First-principles data

Within PBEsol, Ag substituting for Mg (Ag_Mg) in Ca₅Mg (P-6m2, No. 187) (1 out of 4) is found to have a substitution energy E_sub of -0.7 eV.
Li substituting for Ni (Li_Ni) in CoPtNiAl₃ (P4/mmm, No. 123) (1 out of 8) was studied in r2SCAN, where its electronic density of states near the Fermi level (within about 0.4 eV) equals 0.399 states/eV per atom.
Within MACE-MPA-0 (machine-learned potential), a (010) slab of ordered Cd₀.₇₅Hg₀.₂₅S₀.₇₅Se₀.₂₅ (Cm, No. 8) (slab thickness = 4.2 Å) is found to have a surface energy per unit area of 0.2 J/m2.
A neutral P-on-As antisite (P_As) (next to 5 Al and 1 Ga) in GaAl₆P₃As₄ (P-1, No. 2) (supercell size: 28 atoms, reference: pure elements) was studied in r2SCAN, where its formation energy equals -0.2 eV.
Within PET-OMat-S (machine-learned potential), Y₈InSe₄ (I4/m, No. 87) is found to have an atomic volume of 28 Å3/atom.
Cl substituting for S in MgHgS2 (I-42d) (1 in 16) was studied in HSE06 (remark: doubtful: it includes the strain energy of another functional's geometry), where its substitution energy E_sub equals 0.4 eV.
A (110) slab of Pb₂SnS₃ (Pmmn, No. 59) (slab thickness = 11.7 Å) was studied in HSEsol, where its ionization potential equals 4.7 eV.
Within HSE06, CaRuO₄ (I4₁/amd, No. 141) is found to have a unit-cell parameter a of 7.392 Å and a length of lattice vector c of 6.526 Å.
Within SevenNet-0 (machine-learned potential), Au₇Cd₂Ga₂ (C2/m, No. 12) is found to have an enthalpy of formation of -0.2 eV per atom.
Within PBEsol, a (100) slab of Sc₆Zr₂O (C2/m, No. 12) (slab thickness = 11.6 Å) is found to have a work function of 3.4 eV.
A neutral As-on-Al antisite (As_Al) (site 2 of 2) in GaAl₂BAs₄ (R3m, No. 160) (supercell size: 32 atoms) was studied in HSE06 (remark: doubtful), where its total spin moment per cell equals 0.499 μB and its largest atomic spin magnetic moment equals 0.037 μB.
Within SevenNet-0 (machine-learned potential), ordered Sn₀.₅Si₀.₅O₂ (Pc, No. 7) is found to have an enthalpy of formation of -2.1 eV per atom.
Within r2SCAN+D3(BJ), a (010) slab of ordered In₀.₂Ga₀.₈As (Cm, No. 8) (slab thickness = 4.1 Å) (remark: doubtful: it includes the strain energy of another functional's geometry) is found to have a surface energy per unit area of 0.7 J/m2.
A sheet of Sn4TeS7 was studied in r2SCAN (remark: doubtful), where its ionization potential equals 6.6 eV.
Fe substituting for Pt (Fe_Pt) in PtCu₃ (Pm-3m, No. 221) (11.1% Fe substitution) was studied in LDA, where its electronic density of states near the Fermi level (within about 0.4 eV) equals 0.484 states/eV per atom, its near-EF spin polarization equals -25.16 %, its total spin moment per cell equals 3.576 μB and its largest atomic spin magnetic moment equals 2.719 μB.
P substituting for C (P_C) (next to 4 Sn) in Sn₂Si₂CGe₃ (Cmm2, No. 35) (25% P substitution) was studied in PBEsol, where its unit-cell parameter a equals 8.066 Å, its b equals 15.63 Å, its length of lattice vector c equals 5.538 Å, its average bond length at the dopant site (4 nearest neighbors) equals 2.569 Å and its change in cell volume per atom equals 2.677 %.